Simulation summary

| Crystal | Space group | Case | Theory | Result |
|---|---|---|---|---|
| Mg4SeTe3 | Cm, monoclinic | (010) facet, 11.3 Å thick | PBE | surface energy 0.29 J/m2 |
| WSi3C4 | P-43m | - | PET-OMat-S (machine-learned potential) | shear modulus (Hill average) 99.29 GPa; Young's modulus (Hill average) 255.5 GPa; highest zone-centre vibration of the computed cell 794.6 cm⁻¹; energy of mixing from SiC and WC in the F-43m structure 274.4 meV/atom; Poisson's ratio (Hill average) 0.287; longitudinal speed of sound in a polycrystal 7.570 km/s |